fluorinated α-Al2O3(0001), with 15.3 F per nm², reaction Al(OH)2* + F* → Al vacancy + AlF(OH)2(g) at a top Al atom (originally bonded to 3 O and 3 F), 1.37 nm² cell | ωB97M-V//r2SCAN+rVV10 (remark: not checked against measurements) | desorption energy of the etch product: 5.06 eV
(10-14) MgCl2 surface, reaction Mg* + 2 Cl* → Mg vacancy + MgCl2(g) at a top Mg atom (originally bonded to 5 Cl), cell area 1.56 nm² | rev-vdW-DF2//r2SCAN+rVV10 (remark: not checked against measurements) | desorption energy of the etch product: 3.07 eV